Compound  Symmetry  Case  Functional  Remark  Result
Ba3SrN2F2  Cm, No. 8  -  r2SCAN  -  bulk modulus K 52 GPa
MnRhBe2  Fm-3m  -  r2SCAN  -  maximum magnetic moment on an individual atom 3.31 Bohr magnetons; net magnetization 0.92 T; magnitude of the spin polarization at the Fermi level 48 %; E(lowest non-FM order) − E(FM) 49 meV per magnetic atom
Ca5La  P-6m2  -  r2SCAN  -  net magnetization 0.00 μB/atom
elpasolite K2LiAlF6  -  (111) surface  r2SCAN  may be polar  surface energy 1.06 J/m²